Simulation summary

Crystal; System; Method; Remark; Mean initial-state O 1s binding-energy shift (relative to the same atoms without the defect) [eV]
underdense amorphous InGaZnO4 of density 5.53 g/cm³; "10 O atoms (those within 4 Å of the defect) at an O vacancy (charge 0; the missing O was bonded to 1 In, 1 Ga and 1 Zn; nearest metals Ga at 1.6 Å, In at 1.8 Å, Zn at 1.9 Å, Zn at 3.1 Å and Zn at 3.1 Å)"; r2SCAN meta-GGA; "not checked against measurements; a learned potential made the glass; includes a lasting rearrangement of the glass"; -0.20